[LAK on r²SCAN geometries] amorphous InGaZnO4 of low density (5.24 g/cm³), In atom (bonded to 5 O at 2.03 to 2.42 Å), defect-free, quenched sample 2 (remark: such values missed their lab check, which had only other elements; a learned potential made the glass): quadrupole coupling constant C_Q of ¹¹⁵In = -315 MHz